Simulation summary

Compound, Space group, Case, Method, Remark, Result
orthorhombic BaAg₂SnS₄, I222, -, r2SCAN, -, centroid of the Ag-projected phonon DOS 73 cm^-1; centroid of the Ba-projected phonon DOS 74 cm^-1; centroid of the Sn-projected phonon DOS 146 cm^-1; centroid of the S-projected phonon DOS 222 cm^-1
orthorhombic CaYAgTe₂Se, Cmcm, -, r2SCAN+rVV10, -, mass-specific isochoric heat capacity at 298 K 0.255 J/g·K
monoclinic AgGa(SeO₄)₂, C2/m, -, r2SCAN, -, one-dimensional r.m.s. amplitude of vibration of silver atoms at 298 K 0.159 Å; one-dimensional r.m.s. amplitude of vibration of gallium atoms at 298 K 0.091 Å; one-dimensional r.m.s. amplitude of vibration of selenium atoms at 298 K 0.088 Å; one-dimensional r.m.s. amplitude of vibration of oxygen atoms at 298 K 0.126 Å
monoclinic lanthanum dititanate, C2/m, at 300 K, r2SCAN, -, phonon frequency at 50% of cumulative κ_lat (grain size 100 nm) 69 cm^-1; phonon frequency at 90% of cumulative κ_lat (grain size 100 nm) 279 cm^-1
tetragonal BaNi₂Sn₂O₇, I4/mmm, -, r2SCAN+U, -, percent a-axis strain at 1% volumetric strain 0.31; percent c-axis strain at 1% volumetric strain 0.38
monoclinic Na₃Y₂ScSe₆, C2/m, at 300 K, r2SCAN+rVV10, -, κ_L ∥ a (within one 100 nm grain) 3.5 W/m-K; intragrain lattice thermal conductivity along b for a grain size of 100 nm 3.2 W/m-K; κ_L along c in a single 100 nm grain 1.6 W/m-K
NbTe3, Cmcm, -, r2SCAN+rVV10, -, formation energy -0.43 eV/atom
trigonal Ba₃MgGe₂O₈, P3̄m1, -, r2SCAN, has imaginary modes; without LO-TO splitting, maximum zone-center phonon frequency (no LO-TO splitting) 822 cm^-1